Simulation summary

InGaSe2, freestanding sheet | GGA-PBEsol | average distance from each atom to its closest neighbor 2.554 angstrom | thickness between the outermost atoms 5.093 angstrom | lattice parameter along the a axis 3.863 angstrom | average Se-site bond length (3 nearest neighbors) 2.555 angstrom
TiPtSe4, freestanding sheet, on the lattice of SnPtSe4 | GGA-PBE | average distance from each atom to its closest neighbor 2.578 angstrom | thickness between the outermost atoms 2.824 angstrom | average Ti-site bond length (6 nearest neighbors) 2.628 angstrom
rutile-type silicon(IV) oxide, +3% uniaxial strain along [100], other dimensions held | GGA-PBEsol | average distance from each atom to its closest neighbor 1.773 angstrom | shortest O–X distance (X in the first shell) 1.773 angstrom | longest center-to-vertex distance in the O coordination polyhedron 1.852 angstrom
WMoO6 (Pmc21, orthorhombic), +1.5% biaxial strain in the (001) plane, other dimensions held | rev-vdW-DF2 | average distance from each atom to its closest neighbor 1.791 angstrom | shortest O–X distance (X in the first shell) 1.679 angstrom | longest center-to-vertex distance in the O coordination polyhedron 2.099 angstrom
HfTa3C2N2 (P3m1, trigonal), -2.4% uniaxial strain along [0001], other dimensions held | GGA-PBE | average distance from each atom to its closest neighbor 2.247 angstrom | shortest C–X distance (X in the first shell) 2.214 angstrom | longest center-to-vertex distance in the C coordination polyhedron 2.282 angstrom
InAlPSb (Pmm2), +1.5% shear strain between [010] and [100] | GGA-PBE | average distance from each atom to its closest neighbor 2.547 angstrom | shortest Sb–X distance (X in the first shell) 2.655 angstrom | longest center-to-vertex distance in the Sb coordination polyhedron 2.789 angstrom
ReSSe, freestanding sheet, on the lattice of VSSe | GGA-PBE | average distance from each atom to its closest neighbor 2.444 angstrom | thickness between the outermost atoms 3.387 angstrom | average Re-site bond length (6 nearest neighbors) 2.490 angstrom
protactinium(V) oxybromide (C2/m, monoclinic), +2.4% shear strain between [100] and [010] | r2SCAN+D3(BJ) | average distance from each atom to its closest neighbor 2.525 angstrom | shortest Pa–X distance (X in the first shell) 2.181 angstrom | longest center-to-vertex distance in the Pa coordination polyhedron 2.325 angstrom
CdZnGe4O10 (Amm2), on the lattice of CdZnSn4O10 | r2SCAN meta-GGA | average distance from each atom to its closest neighbor 2.010 angstrom | average Ge-site bond length (6 nearest neighbors) 2.052 angstrom
boron nitride (Fmm2, orthorhombic), +2% uniaxial strain along [010], other dimensions held | rev-vdW-DF2 | average distance from each atom to its closest neighbor 1.449 angstrom | shortest N–X distance (X in the first shell) 1.449 angstrom | longest center-to-vertex distance in the N coordination polyhedron 1.449 angstrom
RuPd2Co3Si3 (Amm2), +1.5% shear strain between [001] and [100] | GGA-PBEsol | average distance from each atom to its closest neighbor 2.307 angstrom | shortest Ru–X distance (X in the first shell) 2.381 angstrom | longest center-to-vertex distance in the Ru coordination polyhedron 3.049 angstrom
ZrSeTe, freestanding sheet, -1.6% uniaxial strain in its plane, at right angles to a shortest lattice vector | GGA-PBEsol | average distance from each atom to its closest neighbor 2.727 angstrom | thickness between the outermost atoms 3.417 angstrom | shortest Te–X distance (X in the first shell) 2.886 angstrom | longest center-to-vertex distance in the Te coordination polyhedron 2.901 angstrom | lateral strain ε_lat (in-plane) 0.288 %
Au3CuSn4 (Pmma), +3% uniaxial strain along [001], other dimensions held | GGA-PBEsol | average distance from each atom to its closest neighbor 2.760 angstrom | shortest Cu–X distance (X in the first shell) 2.699 angstrom | longest center-to-vertex distance in the Cu coordination polyhedron 2.755 angstrom
ScSbTe3, freestanding sheet | GGA-PBEsol | average distance from each atom to its closest neighbor 2.897 angstrom | thickness between the outermost atoms 7.187 angstrom | lattice parameter along the a axis 4.130 angstrom | cell parameter along the b axis 7.221 angstrom | average Sc-site bond length (6 nearest neighbors) 2.929 angstrom
SnGeSSe (Pm), +2% biaxial strain in the (001) plane, other dimensions held | rev-vdW-DF2 | average distance from each atom to its closest neighbor 2.586 angstrom | shortest Se–X distance (X in the first shell) 2.583 angstrom | longest center-to-vertex distance in the Se coordination polyhedron 2.825 angstrom
YHF (F-43m, cubic), on the lattice of ScHF | GGA-PBE | average distance from each atom to its closest neighbor 2.206 angstrom | average Y-site bond length (8 nearest neighbors) 2.206 angstrom
Sn2InTaO6 (P4/mmm, tetragonal), on the lattice of Pb2InTaO6 | GGA-PBE | average distance from each atom to its closest neighbor 2.172 angstrom | average Sn-site bond length (12 nearest neighbors) 2.943 angstrom
W3O5Se4 (Amm2, orthorhombic), on the lattice of W3O5S4 | rev-vdW-DF2 | average distance from each atom to its closest neighbor 2.027 angstrom | average Se-site bond length (first coordination sphere) 2.400 angstrom
Nb4As3P (C2, monoclinic), +1.6% biaxial strain in the (010) plane, other dimensions held | r2SCAN meta-GGA | average distance from each atom to its closest neighbor 2.612 angstrom | shortest Nb–X distance (X in the first shell) 2.580 angstrom | longest center-to-vertex distance in the Nb coordination polyhedron 2.667 angstrom
Na4FeO3 (Cc, monoclinic), +2% uniaxial strain along [001], other dimensions held | r2SCAN meta-GGA | average distance from each atom to its closest neighbor 2.082 angstrom | shortest Fe–X distance (X in the first shell) 1.860 angstrom | longest center-to-vertex distance in the Fe coordination polyhedron 1.883 angstrom
HfSnS2Se2, sheet, on the lattice of TiSnS2Se2 | GGA-PBEsol | average distance from each atom to its closest neighbor 2.576 angstrom | thickness between the outermost atoms 3.324 angstrom | average Hf-site bond length (6 nearest neighbors) 2.572 angstrom
CaGa2As2 (R-3m), +2% uniaxial strain along [11-20], other dimensions held | GGA-PBE | average distance from each atom to its closest neighbor 2.619 angstrom | shortest As–X distance (X in the first shell) 2.554 angstrom | longest center-to-vertex distance in the As coordination polyhedron 2.579 angstrom
TaMoSn2S8 (Pmm2), +1% biaxial strain in the (010) plane, other dimensions held | r2SCAN+D3(BJ) | average distance from each atom to its closest neighbor 2.478 angstrom | shortest Ta–X distance (X in the first shell) 2.469 angstrom | longest center-to-vertex distance in the Ta coordination polyhedron 2.481 angstrom
strontium zirconium trioxide (Pm-3m, cubic), on the lattice of SrTiO3 | GGA-PBE | average distance from each atom to its closest neighbor 2.132 angstrom | average Zr-site bond length (6 nearest neighbors) 1.969 angstrom